DFT results

otherwise bare Si(001)-(2×1) strained −1.5% in plane, reaction SiH2Cl* → SiH2* + Cl* (decomposition of an adsorbed fragment; the group's Cl moves to a surface Si atom that is three or more bonds from its site, and its Si atom bonds to a surface Si atom that is two bonds from its site) at the two atoms of one dimer (Si-SiH2Cl and Si-Cl), 2.29 nm² slab cell by rev-vdW-DF2//r2SCAN+rVV10 (remark: r2SCAN+rVV10 missed its lab check on barriers; a state with two lone dangling bonds may have a lower, spin-polarized form) → E_a 0.51 eV, reverse activation barrier E_a(rev) 0.82 eV
α-quartz SiO2(0001) with 9.7 geminal OH groups per nm², etch step (*O)SiF3 + HCl(g) → *OH + SiClF3(g) (HCl breaking the last Si-O back bond; once the site has reacted with 1 HF), lateral cell area of 1.44 nm² by HSE06-D3(BJ)//r2SCAN+rVV10 (remark: r2SCAN+rVV10 missed its lab check on barriers) → reaction barrier with respect to the adsorbed reactant 1.67 eV, transition-state energy vs. reactants at infinite separation 1.38 eV, E_a,rev (from the adsorbed products) 1.53 eV, effective barrier including desorption, defined as the largest rise from any state to a later state 1.67 eV
Ge(100)-(2×1):H, one H per surface dimer atom, reaction Ge-H* + Sn(NMe2)4 → Ge-Sn(NMe2)3* + HNMe2 (ligand exchange on a hydrogen-ended surface), 1.28 nm² slab cell by HSE06-D3(BJ)//r2SCAN+rVV10 with a ωB97M-V cluster correction (remark: not checked against measurements) → activation energy with respect to the adsorbed reactant 0.41 eV, saddle-point energy relative to the separated reactants -0.43 eV, activation energy of the reverse reaction starting from the adsorbed products 1.34 eV, energetic span of the reaction path, desorption included (largest rise from any state to a later one) 0.41 eV
otherwise H-covered Si(110), reaction BH3(g) → BH2* + H* (dissociative adsorption) at two bonded surface atoms (bare Ge and bare Ge), 1.25 nm² cell by HSE06-D3(BJ)//r2SCAN+rVV10 with a CCSD(T) cluster correction (remark: r2SCAN+rVV10 missed its lab check on barriers) → activation energy with respect to the adsorbed reactant 0.00 eV, saddle-point energy relative to the separated reactants -1.15 eV, reverse activation barrier E_a(rev) 0.37 eV
amorphous Al2O3 surface with an OH density of 7.2 nm⁻², reaction C2H2N3* + H2 → triazole + H* at a full inhibitor layer of 1,2,4-triazole (bound by triazole + OH* → C2H2N3* + H2O; 2.7 per nm²), lateral cell area: 1.11 nm² by optB88-vdW//r2SCAN+rVV10 (remark: r2SCAN+rVV10 missed its lab check on layers' densities and losses; one patch of a glass that a learned potential made; the slab has a lower form) → energy barrier with respect to the adsorbed state 2.69 eV, E_TS − E(separated reactants) 2.62 eV, reaction energy before product desorption, relative to the separated reactants 1.83 eV, reaction energy between isolated reactants and isolated products 2.73 eV, product desorption energy 0.90 eV
a-Si3N4 with an areal density of 4.3 per nm² for NH2 and 4.3 per nm² for NH, reaction CF3C2H4SH → C3H4F3S* + H* (by S-H scission, opening one of the surface's Si-N bonds), lateral cell area: 1.16 nm² by rev-vdW-DF2//r2SCAN+rVV10 (remark: r2SCAN+rVV10 missed its lab check on barriers; its edge-sharing tetrahedra may be unusually reactive; one patch of a glass that a learned potential made; the slab has a lower form) → energy barrier with respect to the adsorbed state 0.66 eV, E_TS − E(separated reactants) -0.06 eV